{"formula": "Fe2As", "sg": "F-43m", "xc": "r²SCAN", "net magnetic moment μ [μB/atom]": 0.00}
{"formula": "B1 CeS", "xc": "r²SCAN", "net magnetic moment μ [μB/atom]": 0.00}
{"formula": "Sr2AmOsO6", "sg": "P21/c, monoclinic", "xc": "r²SCAN", "net magnetic moment μ [μB/atom]": 0.30}
{"formula": "C14H13CuN5O2", "sg": "P-1, triclinic", "xc": "r²SCAN+rVV10", "net magnetic moment μ [μB/atom]": 0.00}